{"compound": "Ta2B", "space_group": "I4/m, No. 87", "method": "r2SCAN meta-GGA", "density [g/cm³]": 15.20, "cohesive energy [eV/atom]": 7.96, "states at Fermi level [per eV per atom]": 0.449, "experimental value": "Ta2B (tetragonal, I4/mcm): density = 15.21 g/cm³ (theoretical density from lattice)"}
{"compound": "Mg3BeS4", "space_group": "I-42m, No. 121", "method": "r2SCAN meta-GGA", "density [g/cm³]": 2.14, "energy above competing phases [meV/atom]": 63, "cohesive energy [eV/atom]": 4.09}